DFT results

[DFT-PBEsol] AlPN2 [R3m] (remark: without LO-TO splitting): top optical phonon = 766 cm⁻¹
[PET-OMat-S (machine-learned potential)] LiScAs2O7 [C2]: volume = 13.0 Å³ per atom
[PET-MAD-S 1.6 (machine-learned potential)] C2 Nb1 Ti1 [P4/mmm, no. 123]: bulk modulus = 246 GPa
[DFT-r2SCAN] InS, sheet, on the lattice of InSe: computed smallest direct gap = 2.404 eV
[MS2] Al3 Ga5 N8 [P3m1, no. 156]: computed band gap = 2.56 eV
[PBE+D3(BJ)] 1T-TaSe2 [P-3m1], -0.75% biaxial strain in the (0001) plane: density of states within about 0.2 eV of the Fermi level = 0.467 states/eV per atom, mean Fermi velocity = 5.971 10⁵ m/s, energy relative to the unstrained cell = 1.472 meV/atom, mean in-plane stress, positive in tension = -1.247 GPa
[rev-vdW-DF2] Mo1 Se3 Te1 W1 [P3m1, no. 156], (0001) biaxial strain, ε = -0.8%: volume = 21.4 Å³ per atom
[vdW-DF] TiCuSb [P63/mmc]: computed band gap = 0.00 eV
[DFT-PBEsol] Na6 S1 Si1 [P6̄m2, no. 187]: density = 1.647 g/cm³, mean distance to the nearest neighbour = 2.910 Å, lattice constant a = 5.070 Å, lattice constant c = 8.970 Å, mean distance from the Si site to its 11 nearest neighbours = 3.108 Å
[DFT-HSE06] KRb3Ni2O4 [Amm2], +1.2% biaxial strain in the (001) plane: net moment = 0.40 μB per atom
[DFT-PBEsol] Cs3RbClI3 [R-3m], -2% biaxial strain in the (10-10) plane: energy relative to the unstrained cell = 2.974 meV/atom, mean in-plane stress, positive in tension = -0.576 GPa
[PET-OMAD-S+D3(BJ) (machine-learned potential)] Al1 As3 Ga2 [P3m1, no. 156], (0001) biaxial strain, ε = +0.8%: energy relative to the unstrained cell = 1.365 meV/atom, mean in-plane stress, positive in tension = 1.210 GPa